Simulation summary

| Compound | Symmetry | System | Functional | Remark | Result |
|---|---|---|---|---|---|
| MgCd₄SSe₄ | Imm2 | - | PET-OMat-S (machine-learned potential) | - | lowest zone-center optical phonon frequency (negative if imaginary) 35.89 cm⁻¹ |
| ZrVNi₂Ge₄ | P4mm | at the lattice parameters of ZrTiNi₂Ge₄ | r²SCAN | - | theoretical Eg 0.0 eV |
| Fe2RuZn3 | P4/mmm | on the lattice of Fe2RuAl3 | HSEsol | doubtful: it relaxed to a cell whose proportions differ from the given one's by over 8% | density of electronic states g(E) within roughly 0.2 eV on either side of the Fermi level 0.316 states/eV per atom; spin polarization around the Fermi energy -34.33 %; maximum site-projected spin moment 3.167 μB |
| NiAs-type ScTe | P63/mmc | +1% uniaxial strain along [1-100] | HSE | without LO-TO splitting | highest optical phonon frequency at Γ 211 cm⁻¹ |
| Ba₅Sb₂OS | P4/mmm | - | AM05 | - | theoretical Eg 0.8 eV |
| In4Al2PBi5 | P3m1 | on the lattice of In4Al2PSb5 | r²SCAN | without LO-TO splitting | highest optical phonon frequency at Γ 326 cm⁻¹ |
| CdSiN₂ | I4̄2d | biaxially strained by -1.5% in the (001) plane | HSE | - | theoretical smallest direct gap 3.712 eV |
| MoAl2Cu | P4/mmm | - | WC | - | density of electronic states g(E) within roughly 0.2 eV on either side of the Fermi level 0.565 states/eV per atom |
| YCo₂Zn | R3m | - | vdW-DF2 | - | magnetization M 0.5 μB/atom |
| Hf₂TaInC | P4/mmm | - | GGA-PBEsol | - | lowest zone-center optical phonon frequency (negative if imaginary) 87.55 cm⁻¹ |
| ZrPd₂Ga | Fm3̄m | - | sX-LDA | - | theoretical Eg 0.0 eV |
| LaAsO₃ | R3m | - | r²SCAN | - | low-frequency dielectric constant 8 |